Computed values

| formula | space group | method | remark | excess enthalpy over a mechanical mixture of R3m TaS₂ and R3m NbS₂ [meV atom⁻¹] |
|---|---|---|---|---|
| ordered Ta₀.₅Nb₀.₅S₂ | Pm, No. 6 | PET-OMat-S (machine-learned potential) | doubtful: it includes the strain energy of another functional's geometry | -1.835 |